DFT results

Compound & Space group & Case & Theory & Result \\
\hline
PtTe2 & P-3m1 & -1% biaxial strain in the (10-10) plane & rev-vdW-DF2 & lowest q = 0 optical phonon frequency ν$_{opt}$ (minus sign if imaginary) 102.5 cm-1 \\
ScAlO$_{3}$ & R$\bar{3}$c, #167 & - & DFT (PBEsol) & lowest q = 0 optical phonon frequency ν$_{opt}$ (minus sign if imaginary) -204.2 cm-1 \\
L12 LuAl$_{3}$ & - & biaxially strained by +1% in the (001) plane & DFT (PBE) & lowest q = 0 optical phonon frequency ν$_{opt}$ (minus sign if imaginary) 157.3 cm-1 \\
TiTa$_{3}$Co$_{8}$ & P3m1, #156 & - & MACE-MPA-0 (machine-learned potential) & lowest q = 0 optical phonon frequency ν$_{opt}$ (minus sign if imaginary) 65.87 cm-1 \\
CsKNO8Cl & I-4m2 & - & SevenNet-0 (machine-learned potential) & lowest q = 0 optical phonon frequency ν$_{opt}$ (minus sign if imaginary) 12.07 cm-1 \\
PNbO4 & Cmmm & - & SevenNet-l3i5 (machine-learned potential) & lowest q = 0 optical phonon frequency ν$_{opt}$ (minus sign if imaginary) 77.57 cm-1 \\
W2Mo & P-3m1 & +1.5% biaxial strain in the (0001) plane & DFT (PBEsol) & lowest q = 0 optical phonon frequency ν$_{opt}$ (minus sign if imaginary) 151.2 cm-1 \\
BaSe$_{3}$ & P$\bar{4}$2$_{1}$m, #113 & - & DFT (PBEsol) & lowest q = 0 optical phonon frequency ν$_{opt}$ (minus sign if imaginary) 59.13 cm-1 \\
Ru & - & biaxially strained by -2.4% in the (10$\bar{1}$0) plane & EAM (force field) & lowest q = 0 optical phonon frequency ν$_{opt}$ (minus sign if imaginary) 107.1 cm-1 \\
Au3Cl2Br & Immm & - & PET-OMat-S (machine-learned potential) & lowest q = 0 optical phonon frequency ν$_{opt}$ (minus sign if imaginary) -178.2 cm-1 \\
Ir3In & Pm-3m & - & MACE-MPA-0 (machine-learned potential) & lowest q = 0 optical phonon frequency ν$_{opt}$ (minus sign if imaginary) 66.41 cm-1 \\
dhcp Al & P6$_{3}$/mmc, #194 & - & PET-OMat-S (machine-learned potential) & lowest q = 0 optical phonon frequency ν$_{opt}$ (minus sign if imaginary) 85.91 cm-1 \\
In$_{5}$ScN$_{6}$ & Pmm2, #25 & in the unit cell of In$_{5}$AlN$_{6}$ & DFT (PBE) & lowest q = 0 optical phonon frequency ν$_{opt}$ (minus sign if imaginary) 56.08 cm-1 \\
TlAlPAs & P3m1, #156 & - & DFT (PBE) & lowest q = 0 optical phonon frequency ν$_{opt}$ (minus sign if imaginary) 51.77 cm-1 \\
ordered Ge$_{2.5}$Si$_{0.5}$N$_{4}$ & F$\bar{4}$3m, #216 & - & PET-OMat-S (machine-learned potential) & lowest q = 0 optical phonon frequency ν$_{opt}$ (minus sign if imaginary) 143.5 cm-1 \\
ordered W$_{0.5}$Mo$_{0.5}$Te$_{2}$ & - & sheet, biaxial in-plane strain ε = +1.6% & DFT (LDA) & lowest q = 0 optical phonon frequency ν$_{opt}$ (minus sign if imaginary) 72.14 cm-1 \\
ZrPI & - & sheet, biaxial in-plane strain ε = +3% & DFT (r2SCAN) & lowest q = 0 optical phonon frequency ν$_{opt}$ (minus sign if imaginary) 79.22 cm-1 \\
ordered Zr$_{0.25}$Hf$_{0.75}$Si & Cmc2$_{1}$, #36 & - & MACE-MPA-0 (machine-learned potential) & lowest q = 0 optical phonon frequency ν$_{opt}$ (minus sign if imaginary) 90.43 cm-1 \\
Fe$_{2}$PtNi & I4/mmm, #139 & - & SevenNet-0 (machine-learned potential) & lowest q = 0 optical phonon frequency ν$_{opt}$ (minus sign if imaginary) 118.6 cm-1 \\
Al8As7Sb & Pmm2 & - & PET-OMat-S (machine-learned potential) & lowest q = 0 optical phonon frequency ν$_{opt}$ (minus sign if imaginary) 54.70 cm-1 \\
alpha′-Ag3In & Pm-3m & - & DFT (r2SCAN) & lowest q = 0 optical phonon frequency ν$_{opt}$ (minus sign if imaginary) 89.44 cm-1 \\
Li$_{2}$ScInO$_{4}$ & I$\bar{4}$m2, #119 & - & DFT (PBE) & lowest q = 0 optical phonon frequency ν$_{opt}$ (minus sign if imaginary) 120.6 cm-1 \\
AlBN$_{2}$ & P3m1, #156 & biaxially strained by -4.5% in the (0001) plane & DFT (PBE) & lowest q = 0 optical phonon frequency ν$_{opt}$ (minus sign if imaginary) 139.3 cm-1; mean high-frequency relative permittivity 4.858 \\
rock salt PbTe & Fm$\bar{3}$m, #225 & uniaxially strained by +2% along [001] & DFT (PBE) & lowest q = 0 optical phonon frequency ν$_{opt}$ (minus sign if imaginary) -32.66 cm-1 \\